Calculated properties

## Pmmn Cu3Al(100) with one adsorbed O atom per cell, 92 Å² surface cell, with the a axis shorter than b
r2SCAN results
remark: not checked against measurements
fraction of reflected electrons with conserved in-plane wavevector: 0.67
proportion of electrons scattered into another band on reflection: 0.36

## (100)-oriented CsCl-type RuAl surface ending in a layer of Al and carrying one O adatom per simulation cell, simulation cell covering 142 Å² of surface
r2SCAN results
remark: not checked against measurements; a wider cell would probably scatter more
fraction of reflected electrons with conserved in-plane wavevector: 0.79
proportion of electrons scattered into another band on reflection: 0.12

## Al-terminated CsCl-type NiAl(111) roughened by 0.5 monolayer of its own atoms on random lattice sites, 2-sample average, 128 Å² lateral cell
r2SCAN results
remark: not checked against measurements
fraction of reflected electrons with conserved in-plane wavevector: 0.28
proportion of electrons scattered into another band on reflection: 0.14

## Al-terminated C2/m CuAl(001) with one adsorbed C atom per cell, cut with its top layer 0.22 Å above the next (Al) layer, termination variant 1, 146 Å² surface cell, cell with β = 125°
r2SCAN results
remark: not checked against measurements; the bare face reconstructs in this cell
fraction of reflected electrons with conserved in-plane wavevector: 0.46
proportion of electrons scattered into another band on reflection: 0.51

## rough (110) surface of Os₂Al₃-type Ru₂Al₃ with 0.5 ML of self-adatoms on random lattice sites, 2-sample average, 155 Å² lateral cell
r2SCAN results
remark: not checked against measurements
fraction of reflected electrons with conserved in-plane wavevector: 0.38
proportion of electrons scattered into another band on reflection: 0.51

## fcc Cu(111) roughened by a compact island of about half a monolayer of its own atoms, simulation cell covering 89 Å² of surface
r2SCAN results
remark: not checked against measurements
fraction of reflected electrons with conserved in-plane wavevector: 0.34
proportion of electrons scattered into another band on reflection: 0.00

## fcc Ir(111) with a C coverage of 7.8 atoms/nm², randomly deposited and annealed, 2-sample average, 102 Å² lateral cell
r2SCAN results
remark: not checked against measurements
fraction of reflected electrons with conserved in-plane wavevector: 0.28
proportion of electrons scattered into another band on reflection: 0.53

## fcc Ag(111) with one adsorbed Ag atom per cell, simulation cell covering 117 Å² of surface
r2SCAN results
remark: not checked against measurements
fraction of reflected electrons with conserved in-plane wavevector: 0.79
proportion of electrons scattered into another band on reflection: 0.00

## D019 Al3Y(0001) under a thin melt-quenched TiN layer, layer of 44 atoms per nm², mean of 2 samples, 137 Å² surface cell
r2SCAN results
remark: not checked against measurements; a learned potential made the layer; so thin a layer can crystallize, which makes the result depend on the cell
fraction of reflected electrons with conserved in-plane wavevector: 0.47
proportion of electrons scattered into another band on reflection: 0.42

## fcc Cu(111) under a thin melt-quenched Ta layer, layer of 26 atoms per nm², mean of 2 samples, 89 Å² surface cell
r2SCAN results
remark: not checked against measurements; a learned potential made the layer; so thin a layer can crystallize, which makes the result depend on the cell
fraction of reflected electrons with conserved in-plane wavevector: 0.26
proportion of electrons scattered into another band on reflection: 0.00

## uncoated, contaminant-free fcc Rh(100) with an atomically flat surface, simulation cell covering 116 Å² of surface
r2SCAN results
remark: not checked against measurements
fraction of reflected electrons with conserved in-plane wavevector: 1
proportion of electrons scattered into another band on reflection: 0.21

## NiAl(110) surface, CsCl prototype, beneath a thin SiC film quenched from the melt, 43×10¹⁴ atoms/cm² in the layer, 2-sample average, 93 Å² lateral cell
r2SCAN results
remark: not checked against measurements; a learned potential made the layer
fraction of reflected electrons with conserved in-plane wavevector: 0.23
proportion of electrons scattered into another band on reflection: 0.14

## bcc Mo(100) with one adsorbed C atom per cell, 159 Å² surface cell
r2SCAN results
remark: not checked against measurements; the bare face reconstructs in this cell
fraction of reflected electrons with conserved in-plane wavevector: 0.66
proportion of electrons scattered into another band on reflection: 0.42

## Si-terminated fluorite NiSi2(111) roughened by 0.25 monolayer of its own atoms on random lattice sites, 2 samples averaged, outermost atomic plane 0.78 Å from the next (Ni) plane at cleavage, simulation cell area 151 Å²
r2SCAN results
remark: not checked against measurements
fraction of reflected electrons with conserved in-plane wavevector: 0.68
proportion of electrons scattered into another band on reflection: 0.31

## C54 TiSi2(001) under a thin melt-quenched Si3N4 layer, layer of 49 atoms per nm², mean of 2 samples, 157 Å² surface cell, with a the shortest axis and c the longest
r2SCAN results
remark: not checked against measurements; a learned potential made the layer; the bare face reconstructs in this cell
fraction of reflected electrons with conserved in-plane wavevector: 0.29
proportion of electrons scattered into another band on reflection: 0.55

## fcc Al(100) with one adsorbed C atom per cell, 128 Å² surface cell
r2SCAN results
remark: not checked against measurements
fraction of reflected electrons with conserved in-plane wavevector: 0.59
proportion of electrons scattered into another band on reflection: 0.05

## L12 Al3Zr(111) under a thin melt-quenched Al2O3 layer, 52×10¹⁴ atoms/cm² in the layer, 2-sample average, 116 Å² lateral cell
r2SCAN results
remark: not checked against measurements; a learned potential made the layer; a wider cell would probably scatter more
fraction of reflected electrons with conserved in-plane wavevector: 0.49
proportion of electrons scattered into another band on reflection: 0.22

## C54 TiSi2(001) with one adsorbed H atom per cell, 157 Å² surface cell, with a the shortest axis and c the longest
r2SCAN results
remark: not checked against measurements; the bare face reconstructs in this cell
fraction of reflected electrons with conserved in-plane wavevector: 0.67
proportion of electrons scattered into another band on reflection: 0.31

## (010) surface of MnP-type RhSi after random deposition of 15.6 O atoms per nm² and annealing, 2-sample average, 142 Å² lateral cell
r2SCAN results
remark: not checked against measurements
fraction of reflected electrons with conserved in-plane wavevector: 0.64
proportion of electrons scattered into another band on reflection: 0.57

## fcc Ir(110) surface covered by a thin SiO₂ layer quenched from the melt, 38×10¹⁴ atoms/cm² in the layer, 2-sample average, 125 Å² lateral cell
r2SCAN results
remark: not checked against measurements; a learned potential made the layer
fraction of reflected electrons with conserved in-plane wavevector: 0.43
proportion of electrons scattered into another band on reflection: 0.42

## CsCl-structured IrAl(110) with 1 H adatom/cell, simulation cell covering 101 Å² of surface
r2SCAN results
remark: not checked against measurements; a wider cell would probably scatter more
fraction of reflected electrons with conserved in-plane wavevector: 0.95
proportion of electrons scattered into another band on reflection: 0.05

## Si-terminated fluorite CoSi2(111) under a thin melt-quenched SiC layer, overlayer: 44 atoms/nm², samples averaged: 2, as-cut height of top layer over next (Co) layer: 0.77 Å, surface cell: 147 Å²
r2SCAN results
remark: not checked against measurements; a learned potential made the layer
fraction of reflected electrons with conserved in-plane wavevector: 0.28
proportion of electrons scattered into another band on reflection: 0.51

## I4/mmm Pt2Si(112) roughened by 0.5 monolayer of its own atoms on random lattice sites, 2-sample average, 137 Å² lateral cell
r2SCAN results
remark: not checked against measurements
fraction of reflected electrons with conserved in-plane wavevector: 0.41
proportion of electrons scattered into another band on reflection: 0.37

## Al-adsorbed hcp Ru(0001) surface with one Al adatom per surface cell, simulation cell covering 101 Å² of surface
r2SCAN results
remark: not checked against measurements
fraction of reflected electrons with conserved in-plane wavevector: 0.73
proportion of electrons scattered into another band on reflection: 0.26